Simulation summary

amorphous SiO2 surface bearing 4.1 OH groups per nm², reaction O-H* + Hf(OiPr)4 → O-Hf(OiPr)3* + iPrOH (Hf(OiPr)4 = tetraisopropoxohafnium), 1.45 nm² surface unit cell, gas-phase pressure of 10 Pa / transition-state theory on r2SCAN+rVV10 (remark: this method missed its lab check on sticking probabilities; a lower path may exist; one patch of a glass that a learned potential made; the slab has a lower form) / log10 of the net rate per site in s⁻¹, ignoring competing reactions (150 °C) 4.1 / log10 of the net rate per site in s⁻¹, ignoring competing reactions (250 °C) 4.1 / log10 of the net rate per site in s⁻¹, ignoring competing reactions (350 °C) 4.0 / log10 of the net rate per site in s⁻¹, ignoring competing reactions (450 °C) 3.7
disordered RuO2 layer on Ru(0001), with 3.8 OH per nm² (a model of ruthenium's native oxide) versus methylated amorphous SiO2 (a model of SiOCH), with 2.8 Si-CH3 and 1.4 OH per nm², initial uptake of tricarbonyl(trimethylenemethane)ruthenium after the inhibitor bis(dimethylamino)dimethylsilane (100 Pa; a full layer wherever it stays), gas-phase precursor at a pressure of 10 Pa / transition-state theory on rev-vdW-DF2//r2SCAN+rVV10 (no better than guessing on published processes) (remark: this method missed its lab check on sticking probabilities; first steps on ideal surfaces, not a film's selectivity; one patch of a glass that a learned potential made; the limits are for a further step that takes 1 s or no time; the slab may have a lower form; this approach missed its lab check on selectivity; uptake on SiOCH may be too high; uptake on oxidised Ru is rough) / lower limit of log10 of the uptake rate on oxidised Ru over that on SiOCH (150 °C) -2.7 / lower limit of log10 of the uptake rate on oxidised Ru over that on SiOCH (250 °C) -1.5 / lower limit of log10 of the uptake rate on oxidised Ru over that on SiOCH (350 °C) -1.3 / upper limit of log10 of the uptake rate on oxidised Ru over that on SiOCH (150 °C) 1.1 / upper limit of log10 of the uptake rate on oxidised Ru over that on SiOCH (250 °C) 0.8 / upper limit of log10 of the uptake rate on oxidised Ru over that on SiOCH (350 °C) 0.5
a-MoO3 with 4.1 OH/nm² (Mo native oxide model), reaction C2H5O* → C2H4O + H* at a full inhibitor layer of ethanol (bound by EtOH + OH* → C2H5O* + H2O; 3.4 per nm²), cell footprint 1.46 nm² / r2SCAN+rVV10 (remark: this method missed its lab check on layers' densities and losses; from a constrained structure, not a true saddle; one patch of a glass that a learned potential made) / activation barrier 1.17 eV
MgCu2-type Al2Sr [Fd-3m], after r2SCAN structural relaxation / r2SCAN + Boltzmann transport with a constant mean free path (remark: this method missed its lab check) / ordinary weak-field Hall coefficient at 295 K (negative if electron-like) 4.03 ×10⁻¹⁰ m³/C